Computed values

Compound & Symmetry & System & Functional & Electron work function [eV] \\
\hline
AuZn5 & P21/m & (010) surface, 12.0 Å film & r²SCAN & 4.09 \\